Calculated properties

an adlayer of atomic F on Si-terminated C49-TiSi2(021) (axes a < c < b), 1.36 nm² cell | rev-vdW-DF2 (remark: not checked against measurements; the surface itself rearranges) | mean formation energy per adsorbate (9.6 per nm², against F2(g)): -4.02 eV | mean formation energy per adsorbate (11.1 per nm², against F2(g)): -4.03 eV
layer of atomically adsorbed carbon on the (110) face of tetragonal MoSi₂ terminated by molybdenum and silicon, surface cell area 1.25 nm² | optB88-vdW//rev-vdW-DF2 (remark: not checked against measurements; the surface itself rearranges; lies above a mixture of thinner and denser layers in rev-vdW-DF2) | mean formation energy per adsorbate (5.6 per nm², against CH4(g) and H2(g)): 2.16 eV
NH adlayer on the Mo(111) surface, surface cell area 1.2 nm² | rev-vdW-DF2 | mean formation energy per adsorbate (0.8 per nm², against NH3(g) and H2(g)): -0.94 eV | mean formation energy per adsorbate (3.3 per nm², against NH3(g) and H2(g)): -1.05 eV | mean formation energy per adsorbate (5.8 per nm², against NH3(g) and H2(g)): -0.94 eV | mean formation energy per adsorbate (7.5 per nm², against NH3(g) and H2(g)): -0.88 eV
(CH₃)₃CN-covered Al-terminated Al₃Ta(110), surface cell area 1.86 nm² | rev-vdW-DF2 (remark: not checked against measurements; lies above a mixture of thinner and denser layers in rev-vdW-DF2) | mean formation energy per adsorbate (3.8 per nm², against CH4(g), NH3(g) and H2(g)): 2.13 eV
O/CoSi₂(110) adlayer system with atomic O on the mixed Co/Si termination, surface cell area 1.21 nm² | RPBE//rev-vdW-DF2 (remark: not checked against measurements; the surface itself rearranges; at best metastable in rev-vdW-DF2; may be far too high, as forms that rebuild the surface were set aside) | mean formation energy per adsorbate (17.3 per nm², against O2(g)): -2.90 eV
Me-amd/CoAl(110) (Al/Co-terminated), 1.6 nm² cell, Me-amd: N,N'-dimethylacetamidinate | rev-vdW-DF2 (remark: not checked against measurements; at best metastable in rev-vdW-DF2; a forced packing, past saturation; the program warned about an electronic state) | mean formation energy per adsorbate (5.0 per nm², against CH4(g), NH3(g) and H2(g)): 4.69 eV
overlayer of SiH₃ on Si-terminated TiSi(210) (b < c < a setting), surface cell area 0.97 nm² | optB88-vdW//rev-vdW-DF2 (remark: not checked against measurements) | mean formation energy per adsorbate (8.2 per nm², against SiH4(g) and H2(g)): -0.34 eV
Cp/Si-terminated Mo₃Si(110), surface cell area 1.35 nm² | optB88-vdW//rev-vdW-DF2 (remark: not checked against measurements) | mean formation energy per adsorbate (0.7 per nm², against CH4(g) and H2(g)): 5.13 eV | mean formation energy per adsorbate (1.5 per nm², against CH4(g) and H2(g)): 5.14 eV | mean formation energy per adsorbate (2.2 per nm², against CH4(g) and H2(g)): 5.18 eV | mean formation energy per adsorbate (3.0 per nm², against CH4(g) and H2(g)): 5.15 eV | mean formation energy per adsorbate (3.7 per nm², against CH4(g) and H2(g)): 5.46 eV | mean formation energy per adsorbate (4.4 per nm², against CH4(g) and H2(g)): 5.65 eV
P adlayer on the Rh(211) surface, surface cell area 1.07 nm² | optB88-vdW//rev-vdW-DF2 | mean formation energy per adsorbate (13.1 per nm², against PH3(g) and H2(g)): -1.45 eV
(110) facet of IrAl, Al/Ir-terminated, with adsorbed Al(CH₃), surface cell area 1.02 nm² | RPBE//rev-vdW-DF2 (remark: not checked against measurements; at best metastable in rev-vdW-DF2; a forced packing, past saturation) | mean formation energy per adsorbate (11.7 per nm², against Al(s), CH4(g) and H2(g)): 0.86 eV
NH₂ adlayer on the Ru(10-15) surface, surface cell area 1.35 nm² | RPBE//rev-vdW-DF2 (remark: at best metastable in rev-vdW-DF2; a forced packing, past saturation) | mean formation energy per adsorbate (17.7 per nm², against NH3(g) and H2(g)): 0.98 eV
an adlayer of atomic P on Si-terminated MnP-type RhSi(011) (axes b < a < c), 1.58 nm² cell | optB88-vdW//rev-vdW-DF2 (remark: not checked against measurements) | mean formation energy per adsorbate (0.6 per nm², against PH3(g) and H2(g)): -0.79 eV | mean formation energy per adsorbate (2.5 per nm², against PH3(g) and H2(g)): -0.82 eV | mean formation energy per adsorbate (7.6 per nm², against PH3(g) and H2(g)): -0.69 eV | mean formation energy per adsorbate (10.1 per nm², against PH3(g) and H2(g)): -0.68 eV | mean formation energy per adsorbate (12.6 per nm², against PH3(g) and H2(g)): -0.62 eV | mean formation energy per adsorbate (13.9 per nm², against PH3(g) and H2(g)): -0.57 eV